Within r2SCAN, Sc<sub>2</sub>VPt<sub>9</sub> in P4/mmm, #123 is found to have a nearest neighbours (Pt–Pt) of 2.74 Å, a nearest neighbours (V–Pt) of 2.74 Å and a nearest neighbours (Sc–Pt) of 2.79 Å.

Within r2SCAN, Y<sub>2</sub>IrZn in Amm2, #38 is found to have a nearest neighbours (Ir–Zn) of 2.62 Å, a nearest neighbours (Y–Zn) of 2.96 Å and a nearest neighbours (Y–Ir) of 2.99 Å.